Computed values

LiAlB14 (space group Imma, orthorhombic) by r2SCAN+SOC → intrinsic thermopower at 900 K with a scattering rate proportional to the density of states -653 uV/K
In2Te5 (space group I4/m), holes by r2SCAN+SOC (remark: The undoped crystal's own electrons and holes change the coefficient by 10 μV/K or more up to 10¹⁸ per cm³ at 900 K, and the second set's often at heavier doping and lower temperature too. Those values hang on the gap, and on giving electrons and holes the same relaxation time. r2SCAN usually makes a gap too narrow. HSE06 gives these bands a gap of 1.45 eV) → S at carrier concentration 1e+18 cm⁻³ and T = 600 K 679 uV/K, S at carrier concentration 1e+19 cm⁻³ and T = 600 K 481 uV/K, S at carrier concentration 1e+20 cm⁻³ and T = 600 K 284 uV/K, S at carrier concentration 1e+21 cm⁻³ and T = 600 K 98 uV/K
La4Bi2S9 (space group Pnma) by HSE06 hybrid DFT → electronic dielectric constant 8.12, refr. index 2.85, birefringence 0.046, sub-bandgap reflectance 0.231, high-frequency polarizability α∞ 62.1 Å³ per formula unit
Ca2CoNbO6 (space group P21/c, monoclinic), at 600 K by r2SCAN+U → κ_lat 4.2 W m-1 K-1, kL (no isotope scattering) 4.2 W m-1 K-1, lattice thermal conductivity κL for 100 nm grains 3.4 W m-1 K-1, lattice thermal diffusivity (D_lat) 1.2 mm²/s, CV 3.48 MJ/(m³ K), Cv-weighted anharmonic phonon linewidth as % of frequency 3.9